Simulation summary

We ran r2SCAN on Sr<sub>3</sub>Ge<sub>2</sub>B<sub>6</sub>O<sub>16</sub> in P-1, #2 (calculated at 300 K) and found that its a-axis lattice thermal conductivity is 3.8 W/mK, its κ<sub>L</sub>,b is 2.4 W/mK and its lattice part of the thermal conductivity along c is 4.1 W/mK.
When negative charge carriers (e⁻) in Cu<sub>2</sub>ZnSnS<sub>4</sub> in I-42m, #121 is calculated with HSE06 + spin-orbit coupling, the maximum power factor per unit relaxation time (PF/τ) at room temperature is 3.4 ×10¹⁰ W/(m K² s), the maximum power factor per unit relaxation time (PF/τ) at 600 K is 11 ×10¹⁰ W/(m K² s) and the maximum power factor per unit relaxation time (PF/τ) at 900 K is 21 ×10¹⁰ W/(m K² s).
We ran r2SCAN on MgScInS4 in Imma and found that its vibrational contribution to the free energy at 50 K is 40 meV/atom, its vibrational contribution to the free energy at 100 K is 37 meV/atom, its vibrational contribution to the free energy at 200 K is 23 meV/atom, its vibrational contribution to the free energy at 298 K is -2 meV/atom, its vibrational contribution to the free energy at 600 K is -118 meV/atom and its vibrational contribution to the free energy at 1000 K is -331 meV/atom.
We ran r²SCAN+rVV10 on Na<sub>3</sub>TlBr<sub>6</sub> in P2<sub>1</sub>/c, #14 and found that its average on-site harmonic force constant for sodium is 25 N/m, its average on-site harmonic force constant for thallium is 117 N/m and its average on-site harmonic force constant for bromine is 47 N/m.
We ran r²SCAN+rVV10 on Ba2YAg5Se6 in C2/m and found that its ω<sub>max</sub> is 237 1/cm, its ω<sub>LO</sub>,max at Γ is 237 1/cm, its phonon band center is 108 1/cm, its Debye temperature from the mean phonon frequency is 206 K, its largest gap in the vibrational density of states (VDOS) is 27 1/cm and its ZPVE is 20.0 meV/atom.
We ran r2SCAN on Ba<sub>3</sub>Sb<sub>2</sub>O<sub>6</sub> in P-1, #2 and found that its ω<sub>max</sub> is 703 1/cm, its ω<sub>LO</sub>,max at Γ is 699 1/cm, its phonon band center is 244 1/cm, its Debye temperature from the mean phonon frequency is 469 K, its largest gap in the vibrational density of states (VDOS) is 169 1/cm and its ZPVE is 45.5 meV/atom.
We ran r2SCAN on stillwellite-type PbBPO<sub>5</sub> (remark: has imaginary modes) and found that its ion-clamped dielectric constant is 3.44, its refractive index n is 1.85, its optical birefringence is 0.037, its normal-incidence reflectance below the band gap is 0.089, its electronic polarizability is 10.2 Å³ per formula unit and its frequency of the highest polar LO mode is 1225 1/cm.
When SrNiSi<sub>2</sub>O<sub>6</sub> in C2/c, #15 is calculated with r²SCAN+U, the formation energy from the elements is -2.87 eV per atom.